Ba2GdCu3O7 (Pmmm): calculated and measured properties

### Debye temperature
| source | value | notes |
|---|---|---|
| r2SCAN | 425 K | calculated |
| lab | 374 K | calorimetric, nominal O7-δ |

### Bulk modulus
| source | value | notes |
|---|---|---|
| r2SCAN+U | 121 GPa | calculated |
| r2SCAN | 127 GPa | calculated |
| lab | 155 GPa | powder, oxygen content 7-δ, high-pressure X-ray diffraction |